We ran r²SCAN+rVV10 on the etch step (*Ge)2GeF2 + HF(g) → (*Ge)GeF3 + *GeH (HF breaking the Ge-Ge back bond; once the site has reacted with 1 F2) on Ge(111):F (1 F per top Ge) (supercell cross-section 1.25 nm²) (remark: an adsorbed atom starts beneath the surface; other bonds change too) and found that its Ge–F distance of the newly created bond at the product geometry is 1.73 Å and its Ge–H distance of the newly created bond at the product geometry is 1.51 Å.